Crystal	Symmetry	System	Functional	Remark	Result
tetragonal Zn2AgZr	#123	W-on-Zr substitution, 1 out of 8	mBEEF	-	mean density of states in a window of roughly ±0.4 eV centred on EF 0.486 states/eV per atom
tetragonal In4AuNi	#123	neutral Ni monovacancy, 24-atom supercell	DFT (PBEsol)	-	mean density of states in a window of roughly ±0.4 eV centred on EF 0.411 states/eV per atom
rhombohedral Al7Ag2Ca3	#166	Cd-on-Ag substitution, 1 out of 8	HISS	-	mean density of states in a window of roughly ±0.4 eV centred on EF 0.303 states/eV per atom
tetragonal CuCaO2	#123	Te-on-Cu substitution, 1 out of 8	HSE06 hybrid DFT	-	mean density of states in a window of roughly ±0.4 eV centred on EF 0.103 states/eV per atom
trigonal PtTaS2Se2	#156	Fe-on-Ta substitution, 1 out of 4	r2SCAN+rVV10	-	mean density of states in a window of roughly ±0.4 eV centred on EF 0.183 states/eV per atom
orthorhombic Mo13Ta3	#38	Sc-on-Ta substitution (site 1 of 2), 1 out of 6	HSE12s	-	mean density of states in a window of roughly ±0.4 eV centred on EF 0.438 states/eV per atom
Ta2Ir2Au	P4/mbm	Ti substituting for Ta, 25% Ti	optB88-vdW	-	mean density of states in a window of roughly ±0.4 eV centred on EF 0.610 states/eV per atom
trigonal Al3Ga3N5Sb	#156	O-on-N substitution (site 1 of 5), 20% O-doped	MS-PBEl	-	mean density of states in a window of roughly ±0.4 eV centred on EF 0.097 states/eV per atom
tetragonal Ag6SrAs2	#123	-	HSE06 hybrid DFT	-	mean density of states in a window of roughly ±0.4 eV centred on EF 0.254 states/eV per atom
B20 PtAl	P213	-	HSE06 hybrid DFT	-	mean density of states in a window of roughly ±0.4 eV centred on EF 0.178 states/eV per atom
tetragonal Mn2HoSi2	#139	-	LDA+U	-	mean density of states in a window of roughly ±0.4 eV centred on EF 0.705 states/eV per atom; spin polarisation of the electronic states near the Fermi level -2.67 %; largest atomic spin magnetic moment 3.940 μ_B
hexagonal IrTiGe	#187	Sb-on-Ge substitution, 1 out of 12	r2SCAN meta-GGA	-	mean density of states in a window of roughly ±0.4 eV centred on EF 0.603 states/eV per atom
Mn3FeP2	Pm	Cr substituting for Fe, 1 in 4	EV93	doubtful	mean density of states in a window of roughly ±0.4 eV centred on EF 0.749 states/eV per atom; spin polarisation of the electronic states near the Fermi level -1.82 %; net spin magnetization integrated over the cell 0.279 μ_B; largest atomic spin magnetic moment 3.208 μ_B
Th3P4-type La3Se4	-	-	r2SCAN+D4	-	mean density of states in a window of roughly ±0.4 eV centred on EF 0.718 states/eV per atom
monoclinic NbTaPtTe6	#8	-	r2SCAN+rVV10	-	mean density of states in a window of roughly ±0.4 eV centred on EF 0.269 states/eV per atom; Voigt–Reuss–Hill shear modulus 15.77 GPa; E_Hill 40.82 GPa; E_mix (ref. PtNb2Te6 and PtTa2Te6, both C2/m) -0.057 meV atom⁻¹; Hill-averaged Poisson ratio 0.294
HfZr2TiN4	P3m1	Sc substituting for Zr (site 2 of 2), 1 in 8	DFT (PBEsol)	-	mean density of states in a window of roughly ±0.4 eV centred on EF 0.274 states/eV per atom